Formula  Symmetry  System  Method  Remark  Highest zone-center phonon [cm-1]
ordered Cd0.5Hg0.5S  No. 160  -  r2SCAN  without LO-TO splitting  291
ScBiSb2Se2Te4  No. 6  -  rVV10  without LO-TO splitting  210
Pb6SSe5  No. 12  -0.5% biaxial strain parallel to (100)  PBEsol  without LO-TO splitting  169
CaZnGe  P63/mmc  -  PET-MAD-S 1.6 (machine-learned potential)  without LO-TO splitting  237
SnPAsO6  P312  -  HISS  without LO-TO splitting  851
AgNCO  No. 148  external pressure of 4 GPa  PBEsol  without LO-TO splitting  2171
CrNi2  No. 194  cell parameters taken from CrRh2  r2SCAN  doubtful; without LO-TO splitting  210
ordered In0.25Ga0.75P0.25Sb0.75  No. 156  -1% axial strain in the [0001] direction  PET-OMat-S (machine-learned potential)  without LO-TO splitting  322
CoSb2-type iridium pernitride  -  -1.5% axial strain in the [100] direction  r2SCAN  without LO-TO splitting  902
In2Ga2TiN5  No. 160  -  PET-OMat-S (machine-learned potential)  without LO-TO splitting  696
La2Al2O2Se3S  No. 26  cell parameters taken from La2Ga2O2Se3S  PBEsol  without LO-TO splitting  770
L21 TiCo2Al  -  -  PBEsol  without LO-TO splitting  352
HfZr2PbO8  I-42m  -  PBEsol  without LO-TO splitting  668
SrMgS2  No. 123  -  PBEsol+SOC  without LO-TO splitting  306
Pt6ZnSb  No. 225  -  PET-OMat-S (machine-learned potential)  without LO-TO splitting  182
Zn2OS  No. 8  -  PBEsol  without LO-TO splitting  480